{"formula": "indium gallium antimonide (In3GaSb4)", "sg": "#121", "xc": "r²SCAN+rVV10", "theoretical band gap [eV]": 0.16}
{"formula": "cesium barium niobium sulfide (CsBaNbS4)", "sg": "#11", "xc": "DFT-HSE06", "theoretical band gap [eV]": 3.23}
{"formula": "rubidium neptunium plutonium selenide (Rb2NpPuSe4)", "sg": "#10", "xc": "DFT-HSE06", "theoretical band gap [eV]": 1.58}
{"formula": "HfZrO4", "sg": "P-4m2", "xc": "GW (G₀W₀@r²SCAN)", "theoretical band gap [eV]": 6.38}
{"formula": "sodium lithium rhenium fluoride (NaLiReF6)", "sg": "#163", "xc": "DFT-HSE06", "theoretical band gap [eV]": 4.18}
{"formula": "magnesium rhodium antimonide (MgRh2Sb)", "sg": "#139", "xc": "DFT-r2SCAN", "theoretical band gap [eV]": 0.00}
{"formula": "zinc manganese oxide (ZnMnO3)", "sg": "#62", "xc": "DFT-HSE06", "theoretical band gap [eV]": 2.99}
{"formula": "lithium cerium copper phosphide (LiCeCuP2)", "sg": "#156", "xc": "DFT-HSE06", "theoretical band gap [eV]": 1.17}